First-principles data

We ran HISS on interstitial H near the interface of HfSiO4 on Si(001) (0.2 Å into the amorphous HfSiO4 from interface 2, the lower (001) face of Si against HfSiO4, bonded to 1 O at charge +1, bonded to 1 Si at charge -1) (remark: one site in one model; the same calculation in HSE06 missed its lab check) and found that its trap energy E_T − E_V for the 0/-1 transition, referenced to the Si valence band is 1.06 eV.
When the Hf–Ca complex (Hf_{Al}–Ca_{Al}) in α-Al₂O₃ (charge +1, spin 1/2, about C1 symmetry, nucleus: O with 4 Al at 1.87 to 2.18 Å and 1 O at 2.12 Å, with the most spin) is calculated with PBEsol on HSE06 geometries, the isotropic ¹⁷O hyperfine constant A_iso is -36.0 MHz, the ¹⁷O dipolar hyperfine coupling T (A∥ = a_iso + 2T) is -63.2 MHz, the ¹⁷O quadrupole coupling constant is -5.96 MHz and the site spin magnetisation (Voronoi-cell integration) is 0.392 electrons.